Computed values

Q: What does r2SCAN+rVV10 give for one Ne atom in normal-density SiO$_2$ continuous random network generated by bond switching (guest at the saddle point in one glass model's migration bottleneck, inside a ring with 8 Si and 8 O members, centred 2.15 Å from the nearest atom before gas insertion, tightest contact Ne to O 2.43 Å) (remark: the glass is a bond-switching model)?
A: The net atomic charge on Ne (Bader) is -0.03 e, the maximum displacement d$_{max}$ of any glass atom is 0.30 Å and the host strain energy is 0.18 eV.